DFT results

formula  symmetry  theory  mh* (∥ c) [m0]
K5In3F14  P4/mnc  r²SCAN  4.6